Simulation summary

- Y2Pt2Ni (Immm): GGA-PBEsol E<sub>form</sub> -0.92 eV per atom
- germanium (Ge) (C2/m, No. 12): r²SCAN mass per unit volume 5.070 g/cm3, average nearest-neighbor distance 2.440 Å, unit-cell parameter a 14.43 Å, b lattice parameter 4.019 Å, c-axis length 6.608 Å, conventional-cell β 96.84 ° [measured: Ge (Fd-3m): density 5.3 g/cm³ (grey-white form)]